formula & case & functional & Hirshfeld charge on each As atom [e] & Hirshfeld ρs per As atom \\
\hline
gaseous As2⁻ & doublet, anion of: diarsenic & ωB97X-D3(BJ) & -0.50 & 0.50 \\